GdIr3B2 [P6/mmm] / r²SCAN / μ_0M: 1.06 T / spin polarization P at the Fermi energy: 11 %
Co2CrV3(PO4)6 [P1] / r2SCAN+U / μ_0M: 0.35 T